First-principles data

r2SCAN+rVV10 run on OsOCl2 (Immm, orthorhombic) (remark: without LO-TO splitting) finished: highest-frequency Γ mode without LO–TO splitting = 818 1/cm
r2SCAN+U run on IrCrF6 (R-3, rhombohedral) (remark: without LO-TO splitting) finished: highest-frequency Γ mode without LO–TO splitting = 611 1/cm